Computed values

Calculations on Cd₃SnS₂Se₂ in P3m1 with HSE06 hybrid DFT yield a calculated band gap of 1.6 eV.
With HSE06@PBE, we obtain for SnSi₅Ge₆ in P4̄m2 a calculated band gap of 0.8 eV.
With DFT (PBEsol), we obtain for ZrSi₂N₄ in Pm a calculated band gap of 2.2 eV.
Calculations on h-boron nitride in P6₃/mmc (+0.75% [0001] uniaxial strain) with HSE06@PBE yield a calculated band gap of 4.8 eV. Measurements on unstrained BN (hexagonal, P63/mmc) find a band gap of 5.8 eV (direct).